{"formula": "monoclinic zirconium dioxide", "case": "interstitial hydrogen atom adjacent to yttrium replacing zirconium (H_i–Y_Zr), charge -1, spin 1/2, about C1 symmetry, nucleus: Y with 7 O at 2.16 to 2.36 Å, part of the defect, 4.25 Å from the atom with the most spin", "xc": "DD-PBE0 on HSE06 geometries", "remark": "this charge is never the stable one", "∫(ρ↑ − ρ↓) dV over the atom's Voronoi cell [electrons]": 0.000}
{"formula": "α-cristobalite SiO2(101) surface with 4.9 single silanol groups per nm²", "case": "band of the Hf-O stretch of O bonded to Hf and Mg (mixed with the Mg-O stretch of O bonded to Hf and Mg; one mode per cell) at the reacting site after the step Mg-O-H* + HfCl4 → Mg-O-HfCl3* + HCl (earlier: MgCp2 binds at O-H and loses Cp as CpH, then H2O replaces the grafted group's Cp with OH, releasing CpH), cell area 1.6 nm²", "xc": "r2SCAN+rVV10", "remark": "such values missed their lab check in r2SCAN+rVV10; the product may have lower forms", "harmonic frequency [cm^-1]": 927, "harmonic frequency of the deuterated isotopologue (D replacing H) [cm^-1]": 933}
{"formula": "the reaction Al(CH3CH(CH2)CH3)3Br* + TaBr4* → Al(CH3CH(CH2)CH3)2Br* + Ta(CH3CH(CH2)CH3)Br4* on Al-terminated Al3Ta(110)", "xc": "RPBE//rev-vdW-DF2", "remark": "this method puts whole depositions too far uphill", "surface reaction energy ΔE, each adsorbate in its own cell [eV]": 0.90}
{"formula": "SiO2 on Si3N4", "case": "added O atom (bonded to 2 Si at 1.59 to 1.66 Å with an angle of 124°; 0.8 Å into the amorphous SiO2 from the interface) at interstitial O (charge -2; 0.8 Å into the amorphous SiO2 from the interface) in a stack", "xc": "PBEsol ΔSCF on HSE06 geometries", "remark": "atoms' shifts narrowly missed their lab check; one small model of the interface; atoms move off their sites", "O 1s binding energy shift relative to the average inside the defect-free amorphous SiO2 [eV]": -2.32, "initial-state contribution to the O 1s core-level shift relative to the mean line position inside defect-free amorphous SiO2 [eV]": -2.02, "total minus initial-state O 1s BE shift, both measured from the mean line inside the amorphous SiO2 with the defect absent [eV]": -0.30}
{"formula": "adsorbed OOH on Ru(0001) with preadsorbed CH3 at 5.9 per nm²", "case": "surface cell area 1.02 nm²", "xc": "rev-vdW-DF2", "remark": "this method missed its lab check on clean surfaces; an adsorbed state may be short-lived", "formation energy with H2O(g) and H2(g) as reference states [eV]": 3.06}
{"formula": "surface reaction Si2H6_ad → SiH3SiH2_ad + H_ad on Si-terminated MoSi2(112) (tetragonal phase) in the presence of 16.9 coadsorbed F per nm²", "case": "surface cell area 1.24 nm²", "xc": "harmonic transition-state theory on optB88-vdW//rev-vdW-DF2", "remark": "the same calculation in rev-vdW-DF2 missed its lab check on clean surfaces' barriers; the surface itself rearranges; the layer has a lower arrangement that the search missed; the layer rearranges into a higher form than its reference, and a lower one may exist; may include a further rebuilding of the surface", "log10 kf(200 °C) in s⁻¹": -2.0, "log10 kf(300 °C) in s⁻¹": 0.3, "log10 kf(400 °C) in s⁻¹": 1.9}
{"formula": "gallium(III) nitride", "case": "cadmium replacing gallium adjacent to boron replacing gallium (CdGa–BGa), charge 0, spin 1/2, about C1 symmetry, nucleus: Cd with 4 N at 2.14 to 2.35 Å, part of the defect, 2.35 Å from the atom with the most spin", "xc": "HSE06", "remark": "the isotropic part lacks core polarization", "A_iso(¹¹¹Cd) [MHz]": 361, "anisotropic ¹¹¹Cd hyperfine coupling constant b (A∥ = a + 2b) [MHz]": -40.2}
{"formula": "clean W(110)", "case": "surface W atom (bonded to 10 W, and to O and C of the adsorbate; 0.1 Å above the adsorbate-free surface's top heavy atom; one of 5 alike) beside the adsorbed product of the step W(CO)5* → W(CO)4* + CO* (earlier: W(CO)6 dissociates at its bond to CO), surface concentration Γ = 0.88 nm⁻²", "xc": "r2SCAN ΔSCF on r2SCAN+rVV10 geometries", "remark": "its lab check passed, but had no case like this; the product may have lower forms", "W 4f7/2 binding energy (referenced to the Fermi level, calibrated to one measured line) [eV]": 31.56, "EB(W 4f7/2) − EB(substrate W 4f7/2) [eV]": 0.17, "W 4f7/2 initial-state shift vs. the substrate line [eV]": 0.28, "final-state term of ΔEB(W 4f7/2) relative to the substrate peak [eV]": -0.11}
{"formula": "hafnium mononitride", "sg": "Fm-3m", "case": "free-standing [110] NW (diameter 0.6 nm), 8-atom Hf4N4 repeat unit, axial transport at 300 K", "xc": "RPBE on rescaled r2SCAN geometries", "remark": "not checked against measurements; very sensitive to the Fermi level", "conductance in the ballistic limit (Fermi energy shifted by -0.2 eV) [G₀]": 1.49, "conductance in the ballistic limit (Fermi energy shifted by -0.1 eV) [G₀]": 1.49, "conductance in the ballistic limit (Fermi energy shifted by +0.1 eV) [G₀]": 2.08, "conductance in the ballistic limit (Fermi energy shifted by +0.2 eV) [G₀]": 3.28}
{"formula": "interstitial In near the a-Al2O3/a-InGaZn4O7 interface", "case": "4.5 Å into the amorphous Al2O3 from interface 2, bonded to 6 O at charge +3, bonded to 1 Al + 1 O at charge +1", "xc": "HSE06", "remark": "one site in one model; one charge is only metastable; this method missed its lab check; includes rebonding", "vertical defect level above the valence band edge of amorphous InGaZn4O7, charge state +1 to +2 [eV]": 1.27, "energy gained by relaxing the defect in charge state +2 from the geometry of charge state +1 [eV]": 1.31, "ΔQ between the relaxed geometries of charge states +2 and +1 [amu^½ Å]": 3.8}
{"formula": "non-crystalline GeS2", "case": "one Xe atom, lowest-energy interstitial site of one cell, centre 3.34 Å from the nearest pristine host atom, shortest contact with the host Xe···S 3.51 Å", "xc": "PBE0-D3(BJ) on r2SCAN+rVV10 geometries", "remark": "not checked against measurements; a learned potential made the glass", "binding energy of the dissolved species in the host (free gas as zero, negative if bound) [eV]": -0.28}
{"formula": "m-hafnia", "case": "silicon replacing hafnium adjacent to carbon replacing oxygen (SiHf–CO), O site surrounded by 3 Hf atoms averaging 2.08 Å away, m_tot(q = +3) = 1 μB, m_tot(q = +2) = 0 μB", "xc": "r2SCAN + one-dimensional multiphonon theory with HSE06 coupling", "remark": "it has rearranged away from the named sites; other routes probably dominate; such values missed their lab check badly, and real capture can be far faster", "direct MPE electron capture cross section at 300 K (initial charge +3) [cm²]": 1.8e-17}
{"formula": "reaction W(CH3)6(g) + 4 SiH3Cl(g) → WSi2(s) + 2 SiCl2(g) + 6 H2(g) + 6 CH3(g)", "xc": "CCSD(T) with measured sublimation enthalpies and rev-vdW-DF2's formation energy of the solid", "heat of reaction at 298 K (ΔH) [eV]": 7.67}
{"formula": "reaction of SiF3–N(CH3)SiH3 (model compound for SiCN) with HF and the H3O⁺ ion that cleaves the Si–N linkage in water", "case": "associative reaction path, 1 M etchant as a preformed complex, 3 added explicit waters", "xc": "ωB97M-V/SMD//B3LYP-D4", "remark": "this method missed its lab check; rough, as its top isn't a saddle; ωB97M-V's Si-N barriers are far below those from measured etch rates", "Gibbs free energy barrier at 25 °C (largest rise from the reactants or any preceding minimum, including off-path minima) [kJ/mol]": 51.6, "lg(k/s⁻¹) per bond from Eyring theory at 25 °C and c(preassociated etchant) = 1 mol/L": 3.8}
{"formula": "wurtzite GaN co-doped with Be (12.5% of cation sites) and Ge (12.5% of cation sites)", "case": "zero external stress, single Ga36Be6Ge6N48 SQS cell, lowest-lying free (unconstrained) switching path found, 48-f.u. cell", "xc": "r2SCAN", "remark": "not checked against measurements", "ΔEsw (switching barrier) [meV per formula unit]": 95.4}
{"formula": "(001)-oriented polar orthorhombic Hf0.5Zr0.5O2 (space group Pca2_1) between short-circuited titanium-terminated TiN(111) electrodes", "case": "8 cation planes thick, ordered alloy, rock-salt TiN strained to fit the film, abrupt single-domain model, polarization counted from cubic fluorite, with 1/2 H added for each outermost cation at its top interface, at the top electrode", "xc": "PBEsol with a finer k-mesh on r2SCAN+rVV10 geometries", "remark": "the same calculation in r2SCAN+rVV10 missed its lab check; includes any change in the interface's bonding", "electron barrier with polarization pointing away from the electrode minus that with it pointing toward the electrode [eV]": -0.43}
{"formula": "cyclo[CCCHCHCH] adsorbed on Si/Ti-terminated Ti5Si3(0001)", "xc": "rev-vdW-DF2", "remark": "the program warned about an electronic state", "d_min(C–Ti), adsorbate C to surface Ti [Å]": 2.12, "d_min(C–Si), adsorbate C to surface Si [Å]": 1.97, "d_max(C-C) within the adsorbate [Å]": 1.47, "longest C–H bond in the adsorbed species [Å]": 1.10}
{"formula": "diniobium nitride", "sg": "P-31m", "case": "interstitial chlorine atom (Cl_i), a further low-energy position, kick-out configuration with Cl in place of N and host N off its regular sites, Cl neighboring 6 Nb and lying 0.04 Å off the closest ideal N site", "xc": "r2SCAN+rVV10 on rescaled r2SCAN geometries", "remark": "not checked against measurements; the lowest interstitial has a host atom off its site, which may take a high barrier to reach", "energy relative to the most stable r2SCAN site (Cl with 6 Nb and 1 N neighbors, host N displaced off the lattice sites) excluding zero-point energy [eV]": 0.02}
{"formula": "non-crystalline Ga-Zn oxide of metal composition Ga:Zn = 1:1", "case": "O atom (bonded to 2 Ga and 1 Zn; 3.18 Å from the defect) at interstitial H (charge -1; as a hydroxyl; nearest metals Zn at 2.6 Å, Ga at 2.6 Å, Zn at 2.7 Å, Zn at 2.8 Å and Ga at 2.9 Å)", "xc": "LAK on r2SCAN geometries", "remark": "such values missed their lab check; a learned potential made the glass; metals trap two of the electrons; the sign means little, as η is near 1", "¹⁷O C_Q [MHz]": 4.16}
{"formula": "clean β-Ga2O3(010) surface", "case": "surface Ga atom (bonded to 4 O; 0.7 Å below the adsorbate-free surface's top heavy atom) beside reacted AsH3 (split into AsH2 (on Ga) and H (on O)), surface concentration Γ = 0.73 nm⁻²", "xc": "HSE06 ΔSCF on r2SCAN+rVV10 geometries", "remark": "its lab check passed, but had no case like this; the surface is metastable, as it has a lower form; its calibration, in a metal, may not carry over; other products may be lower", "Ga 2p3/2 binding energy (referenced to the vacuum level of the adsorbate-free surface, calibrated to one measured line) [eV]": 1124.18}
{"formula": "first intermediate in the aqueous cleavage of the Si-Si bond of SiF3-SiH2CH3 (a cluster model of carbon-doped silicon) by OH⁻", "case": "3 further explicit waters, etchant at 1 mol/L, associative path; at this point: adduct", "xc": "ωB97M-V/SMD//B3LYP-D4", "Si-Si Wiberg bond order (bond to the leaving group)": 0.88, "q_IAO(central Si) [e]": 1.63, "intrinsic atomic orbital (IAO) charge of the departing silicon [e]": 0.50, "Wiberg bond index of the newly formed Si–O bond": 0.68}
{"formula": "hydroxylated (0001) surface of α-Al2O3 at a bridging OH coverage of 15.3 nm⁻²", "case": "band of the skeletal bend at CH bonded to two C and Ru (2 modes per cell) at the reacting site after the step Ru(chd)(CO)3 → Ru(chd)(CO)2* + CO (chd = 1,3-cyclohexadiene), cell area 1.4 nm²", "xc": "r2SCAN+rVV10", "remark": "not checked against measurements; the product may have lower forms", "infrared band strength per cell for out-of-plane polarisation [km/mol]": 12}
{"formula": "Zr substituting for Mo in amorphous MoN", "case": "sample mean, one value per site", "xc": "r2SCAN", "remark": "not checked against measurements; a learned potential made the glass; the glass settled further at some sites", "site-substitution energy against elemental bulk Zr and Mo [eV]": -1.98}
{"formula": "bare La2O3(0001) in its hexagonal polymorph", "case": "ordered monolayer of the amine C6H7N (R-NH2 → RNH2*, R = phenyl), 2-molecule cell, 3.74 molecules/nm²", "xc": "optB88-vdW on rev-vdW-DF2 geometries", "remark": "this kind of calculation missed its lab check; such changes were mostly too negative", "change in work function after coating, taken as the vacuum-level step with band bending neglected [eV]": -0.53}